According to LDA, neutral antisite Al on the Ni sublattice (Al_Ni) (site 2 of 3) in monoclinic Rh₂Ni₅Al₇ (P2/m) (vs. pure elements, 28 atoms/cell) (remark: doubtful: it includes the strain energy of another functional's geometry) has a formation energy of 1.4 eV. At the PET-MAD-S 1.6 (machine-learned potential) level, neutral antisite Ag on the Mg sublattice (Ag_Mg) in orthorhombic Mg₂Ag₅Cu (Pbam) (vs. pure elements, 32 atoms/cell) shows a formation energy of 0.5 eV. According to HSE06, a neutral missing Rb atom (V_Rb) (8-fold site) in tetragonal Rb₃PtO₄ (I4/mmm) (vs. pure elements, 32 atoms/cell) (remark: doubtful: it includes the strain energy of another functional's geometry) has a formation energy of 3.1 eV. According to r2SCAN+D3(BJ)-ATM, a neutral S vacancy (site 2 of 3) in InGa7Se5S3 (P3m1) (48-atom cell, from the pure elements) has a formation energy of 2.3 eV. At the r²SCAN level, neutral antisite Au on the vanadium sublattice (Au_V) in tetragonal VAu₆Ag (P4/mmm) (vs. pure elements, 32 atoms/cell) shows a formation energy of 0.1 eV. At the r²SCAN level, neutral antisite Pb on the Pd sublattice (Pb_Pd) in cubic TiPdPb (F-43m) (vs. pure elements, 24 atoms/cell) shows a formation energy of 4.2 eV. At the r2SCAN+SOC level, a neutral missing La atom (V_La) (next to 2 Po and 4 Te) in cubic La₄PoTe₃ (Pm-3m) (vs. pure elements, 32 atoms/cell) (remark: doubtful: it includes the strain energy of another functional's geometry) shows a formation energy of 1.3 eV. At the r²SCAN level, a neutral missing Ag atom (V_Ag) (5-fold site) in triclinic Ag₂CuPO₄ (P1) (vs. pure elements, 32 atoms/cell) shows a formation energy of 0.2 eV. According to HSE06, neutral interstitial Pb (Pbᵢ) in rhombohedral Sc₂PbZrO₆ (R3) (vs. pure elements, 30 atoms/cell) has a formation energy of 6.5 eV. At the HSE06 level, a neutral N interstitial in In3GaAl3N7 (Cm) (42-atom cell, from the pure elements) shows a formation energy of 3.8 eV. According to GGA-PBEsol, neutral antisite Li on the Si sublattice (Li_Si) in cubic LiScNiSi (F-43m) (vs. pure elements, 32 atoms/cell) has a formation energy of 3.4 eV. At the GGA-PBEsol level, neutral antisite Si on the Sn sublattice (Si_Sn) in monoclinic GeSi₃C₃Sn (C2) (vs. pure elements, 32 atoms/cell) shows a formation energy of -1.0 eV. At the rVV10 level, neutral antisite I on the Br sublattice (I_Br) in tetragonal Y₂O₂BrI (P4mm) (vs. pure elements, 48 atoms/cell) shows a formation energy of 0.5 eV. According to GGA-PBEsol, a neutral missing N atom (Va_N) (next to 3 Mo and 3 V) in hexagonal VMo₃N₄ (P-6m2) (vs. pure elements, 32 atoms/cell) has a formation energy of 2.9 eV. At the r²SCAN level, a neutral Zr-on-Zn antisite in Zr2RuZn3 (R-3m) (24-atom cell, from the pure elements) shows a formation energy of 0.7 eV. At the LDA level, a neutral Al-on-Zn antisite in Ca4ZnAl (P4/mmm) (24-atom cell, from the pure elements) (remark: doubtful: it includes the strain energy of another functional's geometry) shows a formation energy of 0.0 eV. According to GGA-PBEsol, neutral antisite Sn on the Ge sublattice (Sn_Ge) (next to 1 Si and 3 Sn) in monoclinic SnSi₂Ge₃ (P2₁) (vs. pure elements, 24 atoms/cell) has a formation energy of 0.5 eV. According to SevenNet-l3i5 (machine-learned potential), a neutral missing In atom (V_In) in tetragonal Mg₆LaIn₂ (P4/mmm) (vs. pure elements, 36 atoms/cell) has a formation energy of 0.8 eV. At the PET-MAD-S 1.6 (machine-learned potential) level, a neutral missing Pd atom (V_Pd) (site 4 of 4) in tetragonal MgPd₉Cu₂ (P4/mmm) (vs. pure elements, 48 atoms/cell) shows a formation energy of 1.4 eV. According to PET-OMAD-S (machine-learned potential), a neutral S vacancy (site 2 of 4) in Sn4GeS4Se (Cm) (30-atom cell, from the pure elements) has a formation energy of 1.7 eV. According to r²SCAN, a neutral P vacancy (site 1 of 4) in PbP2O6 (P21/c) (72-atom cell, from the pure elements) has a formation energy of 10.9 eV. At the r2SCAN+SOC level, a neutral missing W atom (V_W) (site 3 of 3) in trigonal Hf₃Ti₂W₃C₄ (P3m1) (vs. pure elements, 48 atoms/cell) (remark: doubtful: it includes the strain energy of another functional's geometry) shows a formation energy of 1.5 eV. At the r2SCAN+rVV10 level, a neutral missing Sr atom (V_Sr) in rhombohedral SrNiCu₂ (R3m) (vs. pure elements, 32 atoms/cell) shows a formation energy of 2.9 eV. At the vdW-DF3-opt2 level, a neutral missing vanadium atom (Va_V) in cubic VMo (Fd-3m) (32-atom supercell, V-rich conditions) (remark: doubtful: it includes the strain energy of another functional's geometry) shows a formation energy of 3.5 eV. At the MACE-MPA-0 (machine-learned potential) level, a neutral missing P atom (V_P) (next to 3 Ga and 1 In) in monoclinic InGa₂P₃ (P2) (vs. pure elements, 24 atoms/cell) shows a formation energy of 2.2 eV. At the HSE06 level, a neutral As-on-Mo antisite (site 3 of 3) in WMo3P6As2 (Cm) (36-atom cell, from the pure elements) (remark: doubtful: it includes the strain energy of another functional's geometry) shows a formation energy of 4.1 eV. According to GGA-PBEsol, a neutral missing Al atom (V_Al) (site 1 of 2) in tetragonal GaAl₃N₄ (I-42m) (vs. pure elements, 40 atoms/cell) has a formation energy of 9.5 eV. At the HSE06 level, a neutral missing Zn atom (V_Zn) in tetragonal La₂Pd₅Zn₂ (P4/mmm) (vs. pure elements, 36 atoms/cell) (remark: doubtful: it includes the strain energy of another functional's geometry) shows a formation energy of 1.1 eV. According to MACE-MPA-0 (machine-learned potential), neutral interstitial In (Inᵢ) in tetragonal RuIn₂ (P4/mmm) (24-atom supercell, In-rich conditions) has a formation energy of 1.3 eV. At the LDA level, a neutral Al vacancy (site 1 of 5) in Y2CuAl7 (P4mm) (30-atom cell, from the pure elements) (remark: doubtful: it includes the strain energy of another functional's geometry) shows a formation energy of 0.9 eV. According to optB88-vdW, neutral interstitial H (Hᵢ) in cubic TaIr₇ (Fm-3m) (32-atom supercell, Ir-rich conditions) (remark: doubtful: it includes the strain energy of another functional's geometry) has a formation energy of 1.1 eV. According to r2SCAN-L, a neutral missing Bi atom (V_Bi) in rhombohedral Ag₃GaBi₃S₈ (R-3m) (vs. pure elements, 30 atoms/cell) (remark: doubtful: it includes the strain energy of another functional's geometry) has a formation energy of 2.8 eV.